- indium gallium zinc oxide (ZnInGaO4) (R3m, #160), platinum dopant on a gallium site (Pt_Ga), ordered structure, charge state -1, off-center Pt, free-carrier scattering neglected, defect concentration 1 × 10²⁰ cm⁻³: HSE06 (partly with r²SCAN force constants) + T-matrix and Boltzmann transport (remark: the same calculation in r2SCAN missed its lab check on dopants that give free carriers; the real, disordered material conducts heat much less well) average defect scattering rate of 0.5 THz phonons from mass contrast alone 0.019 ns⁻¹, average defect scattering rate of 1 THz phonons from mass contrast alone 0.34 ns⁻¹, average defect scattering rate of 1.5 THz phonons from mass contrast alone 2.4 ns⁻¹, average defect scattering rate of 2 THz phonons from mass contrast alone 8.5 ns⁻¹, average defect scattering rate of 3 THz phonons from mass contrast alone 17 ns⁻¹, average defect scattering rate of 4 THz phonons from mass contrast alone 45 ns⁻¹